compound & case & method & β angle [°] & cell volume per cation [Å^3] \\
\hline
monoclinic HfO$_2$ (P21/c) with compensating vacancies on 3.12% of the O sites and 12.5 cat.% La successively filling adjacent cation planes perpendicular to the b axis of the polar phase & relaxed lattice, Hf$_{28}$La$_4$O$_{62}$ simulation cell & r²SCAN+rVV10 & 97.4 & 35.50 \\
monoclinic (P21/c) Hf0.5Zr0.5O2 with Ba on 3.12% of the cation sites and Ta on 6.25% of the cation sites & stress-free, one quasi-random Zr15Hf14Ta2BaO64 cell & r²SCAN+rVV10 & 98.8 & 34.86 \\
monoclinic (P21/c) HfO2 with Ba on 3.12% of the cation sites and W on 3.12% of the cation sites & stress-free, one quasi-random Hf30BaWO64 cell & r²SCAN+rVV10 & 98.8 & 34.52 \\
monoclinic ZrO$_2$, space group P21/c, doped with europium (12.5% of cation sites) and containing 3.12% compensating oxygen vacancies & σ = 0, single SQS configuration, Zr$_{28}$Eu$_4$O$_{62}$ & r²SCAN+rVV10 & 98.7 & 35.93 \\